Simulation summary

AlRe3 (R-3m) by optB88-vdW (remark: doubtful: it includes the strain energy of another functional's geometry) → formation energy per atom 0.1 eV atom⁻¹
tetragonal Ga2AlPAs2 (I-4m2, #119), -3.6% biaxial strain in the (100) plane by r2SCAN+D3(BJ) → harmonic mean of the directional hole effective masses 0.232 m0, E(ε) − E(0) 32.45 meV/atom, mean in-plane stress σ∥ (positive = tensile) -6.735 GPa
monoclinic Zn3InFeO6 (Cm, #8) by PBE+U → mean atomic volume 12 A^3/atom
rhombohedral Hf2Zr3Al (R32, #155) by PBEsol → average DOS within approximately ±0.2 eV of the Fermi level 0.896 states/eV per atom